r2SCAN+rVV10 gives the reaction MoOF3* + H2 → MoHOF2* + HF on amorphous HfO<sub>2</sub> with 6.7 OH per nm² plus the O-MoOF<sub>3</sub>* groups left by O-H* + MoOF<sub>4</sub> → O-MoOF<sub>3</sub>* + HF (1.19 nm² cell) (remark: one patch of a glass that a learned potential made; the precursor's own reaction is doubtful) a d(Mo–H) of the new bond in the product of 1.72 Å.